{"formula": "Rh", "sg": "Fm-3m", "case": "complex formed by two interstitial carbon atoms, supercell with 108 lattice sites", "xc": "DFT (r2SCAN)", "C–C distance in the lowest-energy configuration found [Å]": 4.67}